Calculated properties

At the DFT (r2SCAN) level, FrAg2CuS2 in No. 12 shows a hole effective mass m_h* harmonically averaged over directions of 0.689 m0.

According to HISS, the (100) surface of KAuBr3 in C2/m (16.2 Å film) (remark: doubtful: it includes the strain energy of another functional's geometry) has a surface formation energy of 0.1 J/m^2.

At the BLYP level, a chlorine-for-phosphorus substitution (7-fold site) in Sc2Ru12P7 in No. 174 (1 in every 14 substituted) (remark: doubtful: it includes the strain energy of another functional's geometry) shows a substitution energy E_sub of 3.3 eV.

According to DFT (PBEsol), a sulfur-for-boron substitution in W2NiB2 in No. 71 (1 in every 14 substituted) has a N(E) within ~0.4 eV of E_F of 0.337 states/eV per atom.

According to DFT (r2SCAN), FeCoSb4 in No. 10 has a net spin moment of 0.2 Bohr magnetons per atom.

According to PET-MAD-S 1.6 (machine-learned potential), La3Rh18Ga2Si10 in C2 (close pair) has an E_int of the pair (< 0 for attraction) of 0.000 eV.

At the DFT (LDA) level, K substituting for Cs (10-fold site) in CsPH in P1 (1 in 12) (remark: doubtful: it includes the strain energy of another functional's geometry) shows a substitution energy E_sub of 0.3 eV.

According to DFT (PBEsol), a neutral vacant phosphorus site (9-fold site) in YRu6P4 in No. 187 (33-atom cell, μ_i = μ_i(pure element)) has an E_f of 5.6 eV.